Simulation summary

Pd6ScY3Mg2 [No. 107]
functional: DFT-r2SCAN
D_calc: 7.260 g/cm3
average nearest-neighbour interatomic distance: 2.873 Å
length of lattice vector a: 4.798 Å
lattice constant c: 19.85 Å
mean Sc–neighbor distance (14 nearest neighbors): 3.108 Å
mean Y–neighbor distance (14 nearest neighbors): 3.154 Å

inverse Heusler CoFe2Ge, Al dopant on a Ge site (Al_Ge), 1 in every 8 substituted
functional: MACE-MPA-0 (machine-learned potential)
ΔE_sub: -0.70 eV

Cu5Au2Pd4 [No. 12], (100) surface plane, film thickness 12.8 Å
functional: DFT-r2SCAN
average nearest-neighbour interatomic distance: 2.588 Å
z_max − z_min of the slab's atomic positions: 11.80 Å
shortest interatomic contact: 2.444 Å

InPd6La2 [No. 164], (10-11) surface plane, film thickness 11.6 Å
functional: DFT-HSE06
mean density of states in a window of roughly ±0.2 eV centred on E_F: 0.259 states/eV per atom